First-principles data

short-circuited TiN(111)/HfO2(001)/TiN(111) capacitor with a polar Pca2_1 film and Ti-terminated electrodes, 8 cation planes thick, rock-salt TiN strained to fit the film, abrupt single-domain model, polarization counted from cubic fluorite, with 1/2 F added for each outermost cation at its top interface, polarized away from the top interface, planes counted from the interface that the polarization points away from; r²SCAN+rVV10 (remark: not checked against measurements); density of states at the Fermi level in cation plane 1: 0.088 per eV per cation; density of states at the Fermi level in cation plane 2: 0.0077 per eV per cation; density of states at the Fermi level in cation plane 3: 0.00032 per eV per cation; density of states at the Fermi level in cation plane 4: 4e-05 per eV per cation; density of states at the Fermi level in cation plane 5: 0.00010 per eV per cation; density of states at the Fermi level in cation plane 6: 0.0013 per eV per cation
a shorted capacitor of wurtzite ZnO (0001) between Cu(111) electrodes, 8 cation planes thick, fcc Cu strained to fit the film, abrupt single-domain model, planes counted from the interface that the polarization points away from; r²SCAN+rVV10 (remark: not checked against measurements); density of states at the Fermi level in cation plane 1: 0.013 per eV per cation; density of states at the Fermi level in cation plane 2: 0.0028 per eV per cation; density of states at the Fermi level in cation plane 3: 0.0011 per eV per cation; density of states at the Fermi level in cation plane 4: 0.00048 per eV per cation; density of states at the Fermi level in cation plane 5: 0.00034 per eV per cation; density of states at the Fermi level in cation plane 6: 0.0014 per eV per cation
RuAl(110)/Pca2_1-HfO2(001)/RuAl(110) heterostructure under short-circuit boundary conditions, 8 cation planes thick, CsCl-type RuAl strained to fit the film, abrupt single-domain model, polarization counted from cubic fluorite, polarized from bottom to top, with one O moved from the film's outermost layer into the electrode at the bottom interface, one per 79 Å², neutral cell, planes counted from the interface that the polarization points away from; r²SCAN+rVV10 (remark: not checked against measurements); density of states at the Fermi level in cation plane 1: 0.065 per eV per cation; density of states at the Fermi level in cation plane 2: 0.0029 per eV per cation; density of states at the Fermi level in cation plane 3: 0.00021 per eV per cation; density of states at the Fermi level in cation plane 4: 1.7e-05 per eV per cation; density of states at the Fermi level in cation plane 5: 4.8e-05 per eV per cation; density of states at the Fermi level in cation plane 6: 0.00057 per eV per cation
shorted MIM structure of (001)-oriented P4mm PbZr0.5Ti0.5O3 with (101)-oriented, oxygen-terminated IrO2 plates, 11 cation planes thick, ending in PbO, ordered alloy, rutile IrO2 strained to fit the film, single domain, planes counted from the interface that the polarization points away from; r²SCAN+rVV10 (remark: not checked against measurements; the electrode is strained by up to 5.9%; an interface reacted); density of states at the Fermi level in cation plane 1: 0.20 per eV per cation; density of states at the Fermi level in cation plane 2: 0.016 per eV per cation; density of states at the Fermi level in cation plane 3: 0.0037 per eV per cation; density of states at the Fermi level in cation plane 4: 0.00049 per eV per cation; density of states at the Fermi level in cation plane 5: 0.00013 per eV per cation; density of states at the Fermi level in cation plane 6: 2.6e-05 per eV per cation
a shorted capacitor of wurtzite Al0.67Sc0.33N (0001) between Pt(111) electrodes, 8 cation planes thick, ordered alloy with zigzag chains of the rarer cation, fcc Pt strained to fit the film, abrupt single-domain model, with Al in place of the metal of the electrode's first plane at its top interface, polarized toward the top interface, planes counted from the interface that the polarization points away from; r²SCAN+rVV10 (remark: not checked against measurements; an electrode reconstructed); density of states at the Fermi level in cation plane 1: 0.021 per eV per cation; density of states at the Fermi level in cation plane 2: 0.0030 per eV per cation; density of states at the Fermi level in cation plane 3: 0.00033 per eV per cation; density of states at the Fermi level in cation plane 4: 6.6e-05 per eV per cation; density of states at the Fermi level in cation plane 5: 0.00011 per eV per cation; density of states at the Fermi level in cation plane 6: 0.00049 per eV per cation
capacitor stack at 0 V (film: wurtzite Al0.86Sc0.14N (0001), both electrodes: N-terminated WN (0001)), 8 cation planes thick, ordered alloy with zigzag chains of the rarer cation, NiAs-type WN strained to fit the film, abrupt single-domain model, planes counted from the interface that the polarization points away from; r²SCAN+rVV10 (remark: not checked against measurements; an electrode reconstructed); density of states at the Fermi level in cation plane 1: 0.0069 per eV per cation; density of states at the Fermi level in cation plane 2: 0.015 per eV per cation; density of states at the Fermi level in cation plane 3: 0.0018 per eV per cation; density of states at the Fermi level in cation plane 4: 0.00028 per eV per cation; density of states at the Fermi level in cation plane 5: 0.00014 per eV per cation; density of states at the Fermi level in cation plane 6: 0.00024 per eV per cation
slab of Pca2_1 HfO2(001) in contact on both sides with the Si face of short-circuited MoSi2(001) electrodes, 8 cation planes thick, tetragonal MoSi2 strained to fit the film, abrupt single-domain model, polarization counted from cubic fluorite, polarized from bottom to top, with one O moved from the film's outermost layer into the electrode at the top interface, one per 52 Å², neutral cell, planes counted from the interface that the polarization points away from; r²SCAN+rVV10 (remark: not checked against measurements); density of states at the Fermi level in cation plane 1: 0.096 per eV per cation; density of states at the Fermi level in cation plane 2: 0.0036 per eV per cation; density of states at the Fermi level in cation plane 3: 0.00026 per eV per cation; density of states at the Fermi level in cation plane 4: 2.3e-05 per eV per cation; density of states at the Fermi level in cation plane 5: 3.9e-05 per eV per cation; density of states at the Fermi level in cation plane 6: 0.00057 per eV per cation
short-circuited TiN(111)/Hf0.5Zr0.5O2(001)/TiN(111) capacitor with a polar Pca2_1 film and Ti-terminated electrodes, 8 cation planes thick, ordered alloy, rock-salt TiN strained to fit the film, abrupt single-domain model, polarization counted from cubic fluorite, polarized from bottom to top, with one added H atom between cation planes 6 and 7 from the bottom, one per 79 Å², neutral cell, planes counted from the interface that the polarization points away from; r²SCAN+rVV10 (remark: not checked against measurements; the film became distorted at an interface); density of states at the Fermi level in cation plane 1: 0.23 per eV per cation; density of states at the Fermi level in cation plane 2: 0.014 per eV per cation; density of states at the Fermi level in cation plane 3: 0.0021 per eV per cation; density of states at the Fermi level in cation plane 4: 0.00057 per eV per cation; density of states at the Fermi level in cation plane 5: 0.0029 per eV per cation; density of states at the Fermi level in cation plane 6: 0.033 per eV per cation
polar o-phase (Pca21) Hf0.5Zr0.5O2 (111) layer between two grounded Rh (111) contacts, 6 cation planes thick, ordered alloy, fcc Rh strained to fit the film, abrupt single-domain model, polarization counted from cubic fluorite, with 1/2 O removed and 1/2 N added for each outermost cation at its top interface, polarized toward the top interface, planes counted from the interface that the polarization points away from; r²SCAN+rVV10 (remark: not checked against measurements); density of states at the Fermi level in cation plane 1: 0.049 per eV per cation; density of states at the Fermi level in cation plane 2: 0.0030 per eV per cation; density of states at the Fermi level in cation plane 3: 0.00015 per eV per cation; density of states at the Fermi level in cation plane 4: 0.00020 per eV per cation; density of states at the Fermi level in cation plane 5: 0.0038 per eV per cation; density of states at the Fermi level in cation plane 6: 0.081 per eV per cation
short-circuited VN(111)/Al0.86Sc0.14N(0001)/VN(111) capacitor with a wurtzite film and N-terminated electrodes, 8 cation planes thick, ordered alloy with zigzag chains of the rarer cation, rock-salt VN strained to fit the film, abrupt single-domain model, planes counted from the interface that the polarization points away from; r²SCAN+rVV10 (remark: not checked against measurements; an electrode reconstructed); density of states at the Fermi level in cation plane 1: 0.00075 per eV per cation; density of states at the Fermi level in cation plane 2: 0.00011 per eV per cation; density of states at the Fermi level in cation plane 3: 1.5e-05 per eV per cation; density of states at the Fermi level in cation plane 4: 8.1e-06 per eV per cation; density of states at the Fermi level in cation plane 5: 4.7e-05 per eV per cation; density of states at the Fermi level in cation plane 6: 0.00017 per eV per cation
tetragonal P4mm PbZr0.5Ti0.5O3(001) ferroelectric capacitor with Ni(001) electrodes under short-circuit boundary conditions, 17 cation planes thick, ending in (Zr,Ti)O2, ordered alloy, fcc Ni strained to fit the film, abrupt single-domain model, planes counted from the interface that the polarization points away from; r²SCAN+rVV10 (remark: not checked against measurements); density of states at the Fermi level in cation plane 1: 0.029 per eV per cation; density of states at the Fermi level in cation plane 2: 0.0058 per eV per cation; density of states at the Fermi level in cation plane 3: 0.0014 per eV per cation; density of states at the Fermi level in cation plane 4: 0.00014 per eV per cation; density of states at the Fermi level in cation plane 5: 4.7e-05 per eV per cation; density of states at the Fermi level in cation plane 6: 5.7e-06 per eV per cation
short-circuited TaC(111)/Ga0.67Sc0.33N(0001)/TaC(111) capacitor with a wurtzite film and C-terminated electrodes, 8 cation planes thick, ordered alloy with zigzag chains of the rarer cation, rock-salt TaC strained to fit the film, abrupt single-domain model, planes counted from the interface that the polarization points away from; r²SCAN+rVV10 (remark: not checked against measurements); density of states at the Fermi level in cation plane 1: 0.065 per eV per cation; density of states at the Fermi level in cation plane 2: 0.0042 per eV per cation; density of states at the Fermi level in cation plane 3: 0.00055 per eV per cation; density of states at the Fermi level in cation plane 4: 7.5e-05 per eV per cation; density of states at the Fermi level in cation plane 5: 6.5e-05 per eV per cation; density of states at the Fermi level in cation plane 6: 0.00036 per eV per cation